DFT results

atomic oxygen on the Pd monolayer supported on Ru/Rh(111)
functional: the mean of r²SCAN and BEEF-vdW
ΔE_ads(O, θ = 1/4 ML): -0.75 eV
energy of adsorption of additional oxygen from 1/4 up to 1/2 monolayer coverage: -0.07 eV
ΔE_swap of the top two layers with O adsorbed: -0.26 eV per atom

O adsorbed on monolayer Co on Cu/Ni(111) under -2% strain
functional: r²SCAN (VASP, free layers: 2, k points: 16, layers: 4)
ΔE_ads(O, θ = 1/4 ML): -2.70 eV
work-function change Δφ at 1/4 monolayer: 0.32 eV

O adsorbed on monolayer Rh on Pd(111)
functional: the mean of r²SCAN and BEEF-vdW
ΔE_ads(O, θ = 1/4 ML): -2.57 eV
work-function change Δφ at 1/4 monolayer: 0.40 eV
ΔE_swap of the top two layers with O adsorbed: 0.28 eV per atom

oxygen on Ag(111) at +6.5% strain
functional: the mean of r²SCAN and BEEF-vdW
ΔE_ads(O, θ = 1/4 ML): -0.73 eV
work-function change Δφ at 1/4 monolayer: 1.03 eV
ΔE_swap of the top two layers with O adsorbed: 0.00 eV per atom

O on Rh(111) under -2% strain
functional: the mean of r²SCAN and BEEF-vdW
ΔE_ads(O, θ = 1/4 ML): -1.89 eV
energy of adsorption of additional oxygen from 1/4 up to 1/2 monolayer coverage: -1.45 eV
differential adsorption energy of oxygen on going from 1/2 to 1 monolayer: -0.28 eV
work-function change Δφ at 1/4 monolayer: 0.71 eV
ν⊥(O) at 1/4 ML: 498 cm⁻¹
ΔE_swap of the top two layers with O adsorbed: 0.00 eV per atom

O on Cu(111) under +2.7% strain
functional: r²SCAN (VASP, four layers)
ΔE_ads(O, θ = 1/4 ML): -1.84 eV
energy of adsorption of additional oxygen from 1/4 up to 1/2 monolayer coverage: -0.58 eV

O adsorbed on monolayer Rh on Ru/Ag(111) under +1.6% strain
functional: r²SCAN (VASP, free layers: 2, k points: 12, layers: 4)
ΔE_ads(O, θ = 1/4 ML): -2.62 eV
energy of adsorption of additional oxygen from 1/4 up to 1/2 monolayer coverage: -1.80 eV
differential adsorption energy of oxygen on going from 1/2 to 1 monolayer: -1.20 eV

oxygen on a monolayer of Rh on Ir(111) at +0.7% strain
functional: the mean of r²SCAN and BEEF-vdW
ΔE_ads(O, θ = 1/4 ML): -1.99 eV
ΔE_swap of the top two layers with O adsorbed: 0.18 eV per atom

oxygen on a monolayer of Pd on Os(0001) at -2.7% strain
functional: the mean of r²SCAN and BEEF-vdW
ΔE_ads(O, θ = 1/4 ML): -0.70 eV
ΔE_swap of the top two layers with O adsorbed: -0.020 eV per atom

oxygen on a monolayer of Pd on Ir(111)
functional: r²SCAN (our DFT code, free layers: 2, k points: 12, layers: 4)
ΔE_ads(O, θ = 1/4 ML): -1.18 eV
work-function change Δφ at 1/4 monolayer: 0.82 eV

O on 2 ML Pt/Pd(111)
functional: r²SCAN (VASP, free layers: 2, k points: 12, layers: 7)
ΔE_ads(O, θ = 1/4 ML): -1.15 eV

O on Cu/Cu/Ni(111) (ε = +3%)
functional: the mean of r²SCAN and BEEF-vdW
ΔE_ads(O, θ = 1/4 ML): -1.60 eV
energy of adsorption of additional oxygen from 1/4 up to 1/2 monolayer coverage: -0.22 eV
differential adsorption energy of oxygen on going from 1/2 to 1 monolayer: 1.19 eV
ΔE_swap of the top two layers with O adsorbed: 0.00 eV per atom